Computed values

We ran rev-vdW-DF2//r2SCAN+rVV10 on the reaction N-H* + WF6 → N-WF5* + HF (first ligand exchange) on TiN(111), with a full layer of NH in the places of the next N (0.93 nm² cell) (remark: r2SCAN+rVV10 missed its lab check on barriers; a higher saddle may lie on the way; a lower path may exist; a structure isn't fully relaxed) and found that its reverse barrier from the adsorbed products is 0.27 eV.

When the etch step (*O)3Si(OCH3) + HF(g) + H2O(g) → (*O)2SiF(OCH3) + *OH + H2O(g) (HF breaking the Si-O back bond, with H2O as the proton's relay) on α-cristobalite SiO2(101) surface with 4.9 single silanols/nm² (1.63 nm² cell) is calculated with rev-vdW-DF2//r2SCAN+rVV10 (remark: r2SCAN+rVV10 missed its lab check on barriers; the product is barely a minimum), the reverse barrier from the adsorbed products is -0.02 eV.

When the reaction O-H* + ZrCp(NMe2)3 → O-Zr(C5H5)(NMe2)2* + HNMe2 (first ligand exchange) on α-Al2O3(0001), chlorinated, 5.1 terminal Cl plus 5.1 bridging OH per nm² (1.37 nm² cell) is calculated with RPBE//r2SCAN+rVV10 (remark: r2SCAN+rVV10 missed its lab check on barriers; a higher saddle may lie on the way; a lower path may exist; the saddle covers only a later part of the step; the saddle covers only part of the step), the reverse activation barrier with an intermediate as starting state is 3.80 eV.

When the reaction Si-H* + SiH2(NEt2)2 → Si-SiH2(NEt2)* + HNEt2 (ligand exchange on a hydrogen-ended surface) on H-terminated Si0.5Ge0.5(100)-(2×1) with one H per dimer atom (1.22 nm² cell) is calculated with RPBE//r2SCAN+rVV10 (remark: not checked against measurements; a higher saddle may lie on the way; a lower path may exist; one random arrangement of the alloy; the by-product is still bonded; the saddle covers only part of the step), the reverse barrier from the adsorbed products is 0.28 eV.

When V_O near the interfaces of SiO2 on polar-terminated GaN (3.0 Å into the amorphous SiO2 from interface 1, the Ga face, (0001), of GaN against SiO2, total charge +1, reaction: Si-H-Si → Si-Si + H on a nearby anion) is calculated with HSE06 (remark: one path at one site in one model; the products have a lower arrangement; not checked against measurements), the reverse energy barrier is 1.69 eV and the reaction energy is 0.54 eV.

When V_O near the interfaces of SiO2 on the two polar faces of 4H-SiC (5.2 Å into the amorphous SiO2 from interface 1, the Si face, (0001), of 4H-SiC against SiO2, total charge 0, reaction: Si-Si + a free H atom → Si• + H-Si, or a bridge of H) is calculated with HISS (remark: one path at one site in one model; more than one step, with one saddle converged; not checked against measurements), the reverse energy barrier is 2.22 eV.

We ran rev-vdW-DF2//r2SCAN+rVV10 on the etch step CCl4(g) → CCl3 (on 2 Ga) + Cl (on 1 Ga), where the CCl3 is held only through its Cl, with no bond from its C to the surface (CCl4 breaking its C-Cl bond) on (10-10) face of GaN with no preadsorbed species (0.99 nm² cell) (remark: not checked against measurements; a far lower form of the product probably exists; a structure isn't fully relaxed; the path was followed in a higher electronic state) and found that its reverse activation barrier is -0.01 eV.

We ran r2SCAN+rVV10 on the etch step COF2(g) → COF (on 1 Ge) + F (on 1 Ge) (COF2 breaking its C-F bond) on clean germanium (100) surface with buckled dimers in a p(2×2) arrangement (1.28 nm² cell) (remark: not checked against measurements; the path starts from an adduct; the saddle covers only a later part of the step; the saddle covers only part of the step) and found that its reverse activation barrier is 1.64 eV.

When the reaction MoO2Cl2 → MoO2Cl* + Cl* (dissociative adsorption) on Ti(0001) clean surface (1.19 nm² cell) is calculated with RPBE//r2SCAN+rVV10 (remark: r2SCAN+rVV10 missed its lab check on barriers; a higher saddle may lie on the way; a lower path may exist; its electronic state is in doubt; other bonds change too; r2SCAN+rVV10's magnetism here may be an artefact; the saddle covers only a later part of the step; the saddle covers only part of the step), the barrier for the reverse reaction is 0.27 eV.

We ran rev-vdW-DF2//r2SCAN+rVV10 on the reaction N-H* + B2H6 → N-B2H5* + H2 (first ligand exchange) on NH2/NH-terminated β-Si3N4(0001) (6.0 NH2 nm⁻², 6.0 NH nm⁻²) (1.50 nm² cell) (remark: r2SCAN+rVV10 missed its lab check on barriers; a higher saddle may lie on the way; other bonds change too; the saddle covers only a later part of the step; the saddle covers only part of the step) and found that its reverse barrier from the adsorbed products is 1.64 eV.

We ran RPBE//r2SCAN+rVV10 on the etch step *SbH2 + *SbH → *Sb + SbH3(g) (SbH3 forming from SbH2 and a neighbouring SbH; once the site has reacted with 3 HCl) on (110) face of GaSb with no preadsorbed species (1.58 nm² cell) (remark: not checked against measurements; other bonds change too; the initial surface may have a lower form; the path doesn't form the gaseous product) and found that its reverse barrier from the adsorbed products is 0.43 eV.

When the reaction NMe2* → MeN=CH2* + H* (ligand's decomposition on a metal; following HNMe2 → NMe2* + H) on Ta(110) clean surface (1.23 nm² cell) is calculated with rev-vdW-DF2//r2SCAN+rVV10 (remark: other bonds change too; the saddle may be that of another motion; the starting surface has a lower form), the barrier for the reverse reaction is 2.66 eV.

We ran RPBE on the oxygen vacancy near the interface between a HfO2/SiO2 stack and Si0.75Ge0.25(001) strained to the silicon lattice (0.3 Å into the Si0.75Ge0.25 from interface 1, the upper (001) face of Si0.75Ge0.25 against SiO2, total charge 0, reaction: Si-Si + H2S → Si-SH + H-Si) (remark: one path at one site in one model; an end point may not be fully relaxed; more than one step, with one saddle converged; the path dips below its end; not checked against measurements) and found that its reverse energy barrier is 0.03 eV.

When the reaction O-SiH3* + H2O → O-SiH2(OH)* + H2 (co-reactant's ligand exchange; following O-H* + SiH3(NiPr2) → O-SiH3* + HNiPr2; the grafted Si is bonded to two O of the surface) on monoclinic HfO2(-111) bearing 2.3 terminal OH and 2.3 bridging OH per nm² (hydroxylated) (1.31 nm² cell) is calculated with RPBE//r2SCAN+rVV10 (remark: r2SCAN+rVV10 missed its lab check on barriers; a higher saddle may lie on the way; a state may be no true minimum; the barrier may be largely the molecule's release from another site), the reverse barrier from the adsorbed products is 1.61 eV.

When the reaction GaCl3(g) → GaCl2* + Cl* (dissociative adsorption; GaCl2 goes to the As atom and Cl to the Ga atom) at two bonded surface atoms (bare Ga and bare As) on GaAs (111)A (clean, 2x2 reconstruction) (1.66 nm² cell) is calculated with r2SCAN+rVV10 (remark: this method missed its lab check on barriers; other bonds change too), the barrier for the reverse reaction is 0.80 eV.

When the etch step (*Si)SiI3 + I2(g) → *SiI + SiI4(g) (I2 breaking the last Si-Si back bond; once the site has reacted with 2 HI) on Si(111) surface with each topmost Si atom bonded to one H atom (1.15 nm² cell) is calculated with rev-vdW-DF2//r2SCAN+rVV10 (remark: r2SCAN+rVV10 missed its lab check on barriers; a higher saddle may lie on the way; a lower path may exist; may include the relief of strain in an etched pit; other bonds change too; the etchant has already bound at the start; the saddle covers only part of the step; the saddle may be that of another motion), the back-reaction barrier from an intermediate is 2.37 eV.

When the reaction Ga(C2H5)3(g) + NH2* → NH(Ga(C2H5)2)* + C2H6(g) (exchange with a surface group; the two bonds swap partners) at a surface In atom on H/InN(0001), with the reaction site excluded from the H coverage (H on three top atoms in four, a neighbouring In bears H, 1.30 nm² cell) is calculated with r2SCAN+rVV10 (remark: not checked against measurements; a higher saddle may lie on the way; a lower path may exist; the saddle covers only a later part of the step; the saddle covers only part of the step; the surface rearranged as it relaxed), the reverse barrier from the adsorbed products is 0.78 eV.

When the reaction Hf(NMe2)4 → Hf(NMe2)3* + NMe2* (dissociative adsorption) on W(110), with half a layer of O in threefold hollows (2×1) (1.13 nm² cell) is calculated with rev-vdW-DF2//r2SCAN+rVV10 (remark: r2SCAN+rVV10 missed its lab check on barriers; a higher saddle may lie on the way; a lower path may exist; crowded by its periodic images; the saddle covers only a later part of the step; the saddle covers only part of the step), the barrier for the reverse reaction is 0.24 eV.

We ran r2SCAN+rVV10 on an O vacancy near the interface of the (001) face of monoclinic HfO2 on amorphous SiO2 (0.5 Å into the monoclinic HfO2 from interface 2, total charge 0, reaction: the O vacancy + H2 → 2 H on its cations) (remark: one path at one site in one model; not checked against measurements) and found that its reverse energy barrier is 2.51 eV.

When near-interface trivalent silicon (two Si back bonds, one O back bond), SiO2 on Si(001) (1.2 Å into the Si from interface 1, total charge 0, reaction: Si-H + HCl → Si-Cl + H2) is calculated with r²SCAN (remark: one path at one site in one model; not checked against measurements), the reverse energy barrier is 2.26 eV.

When O-vacancy defect near the interface between Al2O3 and Al0.25Ga0.75N(0001) (1.1 Å into the amorphous Al2O3 from interface 1, the Ga face, (0001), of Al0.25Ga0.75N against Al2O3, total charge +2, reaction: H in the O vacancy + H on a nearby anion → the vacancy + H2) is calculated with HISS (remark: one path at one site in one model; not checked against measurements), the reverse energy barrier is 0.22 eV.

We ran RPBE on a regular aluminum–oxygen bond near the interface of Al2O3 on germanium(001) (0.9 Å into the amorphous Al2O3 from interface 1, the upper (001) face of Ge against Al2O3, total charge 0, reaction: Al-O + H2O → Al-OH + H-O) (remark: one path at one site in one model; an end point may not be fully relaxed; the end is hardly a minimum; the climb out of an intermediate well exceeds this barrier; more than one step, with one saddle converged; not checked against measurements) and found that its reverse energy barrier is 0.01 eV.

We ran r2SCAN+rVV10 on the etch step *Cu + *OH + HBr(g) → *Cu-Br + H2O(g) (HBr turning OH into H2O; once the site has reacted with 1 HBr) on (111) face of Cu2O with no preadsorbed species (1.24 nm² cell) (remark: not checked against measurements; a barrierless path may exist; a higher saddle may lie on the way; the saddle covers only a later part of the step; the saddle covers only part of the step; the surface is metastable, as it has a lower form) and found that its reverse barrier from the adsorbed products is 1.57 eV.